DFT results

With r2SCAN, we obtain for the N–H complex (N_C–H_i) in 4H-silicon carbide (4H structure, charge state 0, at the carbon site coordinated by 4 silicon atoms at 1.89 Å) (remark: such values missed their lab check) an initial-state C 1s binding-energy shift from the perfect crystal (mean over 2 atoms 2.5 Å from the defect's centre) of -0.03 eV, an initial-state C 1s binding-energy shift from the perfect crystal (mean over 2 atoms 2.6 Å from the defect's centre) of -0.18 eV, an initial-state C 1s binding-energy shift from the perfect crystal (mean over 2 atoms 3.2 Å from the defect's centre) of 0.17 eV, an initial-state C 1s binding-energy shift from the perfect crystal (one atom 3.4 Å from the defect's centre) of -0.01 eV and an initial-state C 1s binding-energy shift from the perfect crystal (one atom 3.8 Å from the defect's centre) of 0.10 eV.